Computed values

According to r2SCAN, the potassium ruthenium chloride KRu2Cl6 (P-31m, #162) has a density of 3.25 g cm⁻³, a signed distance to the hull of all other phases (positive above) of 39 meV atom⁻¹ and an atomisation energy per atom of 3.41 eV per atom.